Calculated properties

When Au4B4TeSSe6 (space group P1) is calculated with HSE06, the density is 8.012 g/cm³, the mean distance to the nearest neighbour is 2.152 Å, the lattice constant a is 5.759 Å, the lattice constant b is 5.897 Å and the lattice constant c is 10.39 Å.
We ran r2SCAN on Zn5Se4Te (space group I4/mmm) and found that its density is 6.451 g/cm³, its mean distance to the nearest neighbour is 2.608 Å, its lattice constant a is 3.819 Å, its lattice constant c is 27.19 Å and its mean distance from the Zn site to its 6 nearest neighbours is 2.707 Å.
When SnCd$_4$Se$_2$Te$_3$ (space group Imm2, no. 44) is calculated with r2SCAN, the density is 6.880 g/cm³, the mean distance to the nearest neighbour is 2.940 Å, the lattice constant a is 4.237 Å, the lattice constant b is 5.977 Å, the lattice constant c is 21.14 Å and the mean distance from the Cd site to its 6 nearest neighbours is 2.990 Å.
When HgTe (F-43m) is measured, the density is 8.17 g/cm³ and a = 6.456 Å (zincblende, 300 K). We ran PBEsol on HgTe (space group F$\bar{4}$3m, no. 216) and found that its density is 7.901 g/cm³, its mean distance to the nearest neighbour is 2.819 Å, its lattice constant a is 6.510 Å and its shortest distance from Hg to another atom is 2.819 Å.
When Ni$_2$Co$_3$Mo$_3$ (space group Pmm2, no. 25) is calculated with PBEsol, the density is 9.802 g/cm³, the mean distance to the nearest neighbour is 2.351 Å, the lattice constant a is 4.571 Å, the lattice constant b is 4.706 Å, the lattice constant c is 4.584 Å and the mean distance from the Ni site to its 12 nearest neighbours is 2.583 Å.
We ran r2SCAN on Mn$_2$NbZrGe$_2$ (space group P4mm, no. 99) and found that its density is 7.719 g/cm³, its mean distance to the nearest neighbour is 2.579 Å, its lattice constant a is 3.707 Å, its lattice constant c is 6.876 Å and its mean distance from the Mn site to its 8 nearest neighbours is 2.569 Å.
We ran PBEsol on Ni$_4$PtCo (space group C2/m, no. 12) and found that its density is 12.02 g/cm³, its mean distance to the nearest neighbour is 2.461 Å, its lattice constant a is 7.925 Å, its lattice constant b is 3.555 Å, its lattice constant c is 5.056 Å and its β of the conventional cell is 108.5 °.
When ordered Zn$_3$Ga$_{0.5}$Al$_{0.5}$ (space group Cmmm, no. 65) (Cmmm atomic arrangement) is calculated with PBEsol, the density is 6.832 g/cm³, the mean distance to the nearest neighbour is 2.732 Å, the lattice constant a is 5.469 Å, the lattice constant b is 16.70 Å and the lattice constant c is 7.807 Å.